Computed values

## monoclinic Ca4In3Ge4 (C2/m, No. 12)
r2SCAN results
mean Ca Bader volume: 14.9 Å3
mean In Bader volume: 28.3 Å3
mean Ge Bader volume: 30.9 Å3

## orthorhombic BaCaHgP2 (Cmc21, No. 36)
r2SCAN+rVV10 results
5p orbital population per Ba atom (occupied states): 6.0
DOS-weighted average of E − E_VBM over occupied Ba 5p states: -13.42 eV
5d orbital population per Hg atom (occupied states): 9.9
DOS-weighted average of E − E_VBM over occupied Hg 5d states: -7.40 eV
3p orbital population per P atom (occupied states): 4.7
DOS-weighted average of E − E_VBM over occupied P 3p states: -1.94 eV

## cubic ScRuIrAl (F-43m, No. 216), Ru-99 Mossbauer data
r2SCAN results
isomeric shift of ruthenium referred to Ru metal: -0.42 mm/s
e²qQ for Ru: 0.00 mm/s

## PbAsO2Cl (P212121)
r2SCAN + SOC results
spin splitting ΔE_VB: 0.00 meV
spin-orbit-induced spin splitting in the conduction band: 140 meV
spin-splitting coefficient α for conduction electrons: 0.72 eV Å

## trigonal bismuth triselenide (Bi2Se3) (P-3m1, No. 164)
HSE06 results
computed minimum direct band gap: 0.94 eV
computed band gap with SOC: 0.23 eV
computed smallest direct gap including spin–orbit coupling (SOC): 0.23 eV
observed: Bi2Se3 (phase not stated): band gap = 0.3 eV (direct); Bi2Se3 (tetradymite, R-3m): band gap = 0.27 eV (298 K)

## orthorhombic C4H4ClN3 (Cmce, No. 64)
r2SCAN+rVV10 results
ΔE_f: -0.10 eV atom⁻¹

## rhombohedral Zr3VF15 (R-3c, No. 167)
r2SCAN+U results
mean net atomic charge of Zr from Bader analysis: 2.95 e
mean net atomic charge of V from Bader analysis: 2.18 e
mean net atomic charge of F from Bader analysis: -0.73 e

## monoclinic NaMnF4 (P21/c, No. 14)
r2SCAN+U shifted to the HSE06 gap results
long-wavelength refractive index: 1.51
high-frequency dielectric constant: 2.28
n(589 nm): 1.53
birefringence Δn at long wavelengths: 0.048
birefringence Δn at 589 nm: 0.044
Abbe value: 26